First-principles data

With r2SCAN+rVV10, we obtain for a hexagonal MoS₂(0001)/orthorhombic Na₂PtO₂(001) junction a work of separation (WoS) of 0.455 J/m², a shortest interfacial contact distance of 2.86 Å and an interface dipole potential of 1.72 eV.

With r2SCAN+rVV10 with HSE06 band edges, we obtain for cubic LaZn(110)/rhombohedral Cs₂O(0001) (remark: this method failed a lab check: a barrier's change between two metals on one substrate) an Ec − EF at the interface of 1.67 eV and an EF − Ev at the interface of 0.595 eV.

Calculations on Ce(001)/Sr-terminated SrZrO₃(101) (orthorhombic perovskite structure) with r2SCAN+rVV10 with HSE06 band edges yield an Ec − EF at the interface of 0.693 eV.

Calculations on cubic NaCl(110) on monoclinic Te₂O₅(001), lattice match 2 with r2SCAN+rVV10 with HSE06 band edges yield a valence band offset of NaCl with respect to Te₂O₅ of 0.688 eV and a conduction band offset of NaCl with respect to Te₂O₅ of 4.04 eV.